DFT results

## Ni2Pd13 (P-1)
r2SCAN results
calculated band gap: 0.0 eV

## Ti2NbAu2B4(0 0 1) slab (C2/m)
r2SCAN results
remark: on (001), next to Au
H2O dissociation barrier starting from the gas-phase molecule at the r2SCAN level: 1.30 eV
energy barrier for H2O dissociation from the molecularly adsorbed state (r²SCAN): 1.58 eV
r2SCAN transition-state energy for H2O dissociation: 1.30 eV
r2SCAN energy of H2O fragments coadsorbed on neighboring sites: 0.57 eV